- Ta2NS (Amm2): DFT (PBEsol) volume 13.8 Å³/atom
- Sr3HfTi2O9 (P4/mmm): DFT (PBEsol) computed minimum direct band gap 2.123 eV
- CrB2O4F (P3_2): PBE+U maximum local spin moment 3.000 μ_B
- Ta2Mo2SeTe7 (Pm), +1.5% biaxial strain in the (001) plane: r2SCAN+rVV10 length of lattice vector a 6.497 Å, b-axis lattice constant 3.566 Å, length of lattice vector c 13.48 Å, calculated density 8.129 g/cm3, mean nearest-neighbor separation 2.729 Å, shortest bond length from Te to its first coordination sphere 2.693 Å
- ordered W0.5Mo0.5S2, two-dimensional crystal, ε_biax = +1.5% in plane: PBEsol+SOC valence band maximum below the vacuum level 5.76 eV
- ordered Sc0.25Ga0.25Al0.5N (P3m1), +1.5% (0001) biaxial strain: GW (G0W0 from PBEsol) computed minimum direct band gap 4.346 eV
- LaBiSc2O6 (P4/mmm): DFT (r2SCAN) volume 13.3 Å³/atom
- Na4SnO4 (P-1), -2% uniaxial strain along [001]: DFT (PBE) conduction-band effective mass 0.38 m_e